Compound, Symmetry, Case, Functional, Remark, Result
the reaction Ir(C2H4)2* → Ir(C2H4)* + C2H4* on Ir(100), -, -, harmonic transition-state theory on rev-vdW-DF2, this method missed its lab check on barriers; a bond is so stretched that an adsorbate may be little more than its pieces, log10 of the forward rate constant in s⁻¹ (200 °C) 10.7; log10 of the forward rate constant in s⁻¹ (300 °C) 11.0; log10 of the forward rate constant in s⁻¹ (400 °C) 11.3
interstitial O near the orthorhombic HfO2(100)/amorphous SiO2 interface, -, "0.1 Å into the orthorhombic HfO2 from interface 1, bonded to 4 Hf at charge +1, bonded to 3 Hf at charge -2", HISS, one site in one model; the defect moves or rebonds away from this site; the same calculation in HSE06 missed its lab check, transition level above valence band of orthorhombic HfO2 (+1/0) 2.27 eV
gallium(III) nitride (GaN), -, "calcium dopant on a gallium site (Ca_Ga), charge +1, spin 1, about Cs symmetry, nucleus: Ca with 4 N at 2.19 to 2.26 Å, part of the defect, 2.26 Å from the atom with the most spin", DD-PBE0 on HSE06 geometries, "the sign means little, as η is near 1", quadrupole coupling eQVzz/h of ⁴³Ca -3.07 MHz
P21/c monoclinic ZrO2 with cation-site Al (3.12%) and anion-site Cl (1.56%), -, "unstressed, disorder represented by a single Zr31AlO63Cl quasirandom cell", HSE06, not checked against measurements, mean optical permittivity 4.48
monoclinic hafnium dioxide, "P2_1/c, #14", "calcium dopant on a hafnium site paired with a sulfur dopant on an oxygen site (Ca_Hf–S_O), charge -1, spin 1/2, on the O site with 3 Hf at a mean 2.08 Å, about C1 symmetry, nucleus: O with 2 Hf at 1.97 to 2.03 Å and 1 Ca at 2.22 Å, 3.11 Å from the atom with the most spin", HSE06, this charge is never the stable one, net p spin on the atom (in its PAW sphere) 0.013 electrons
gaseous TiBr, -, name: titanium monobromide, binary-encounter-Bethe (BEB) theory on G0W0 levels//ωB97X-D3(BJ), not checked against measurements, peak total electron-impact ionization cross section 9.74 Å²; electron energy at the peak of the ionization cross section 58 eV
reaction Hf(N(CH3)2)2(NH3)* → Hf(HN(CH3)2)(N(CH3)2)(NH2)* on Hf/N-terminated HfN(100), -, -, rev-vdW-DF2, this method puts whole depositions too far uphill, reaction energy (each species adsorbed separately) -0.02 eV
WO3, P21/c, interstitial Ni, HSE06, a lower state may be missing; a further charge may be stable; this method missed its lab check, highest stable charge 3 e; lowest stable charge 0.00 e